Computed values

## hydroxylated α-Al2O3(0001), with 15.3 bridging OH per nm², band of the O-H stretch of weakly hydrogen-bonded OH bonded to two Al and Mo (one mode per cell) at the reacting site before the step O-H* + (O)2MoF4* → (O)3MoF3* + HF (earlier: MoF6 binds at O-H and loses F as HF, then the grafted group loses F as HF to another O-H), 1.4 nm² cell
DFT-PBEsol results
remark: not checked against measurements; rough, from few k-points
infrared intensity per cell, sum of the two in-plane polarizations: 440 km/mol

## Rh(111) (clean), band of the rock of CH3 bonded to C (mixed with the wag of CH2 bonded to C and Zn; the 2nd highest in wavenumber of 4 such; one mode per cell) at the reacting site after the step ZnEt2 → ZnEt* + Et*, cell covering 1.0 square nanometres
rev-vdW-DF2 results
remark: not checked against measurements; the product may have lower forms
infrared band strength per cell for out-of-plane polarisation: 57 km/mol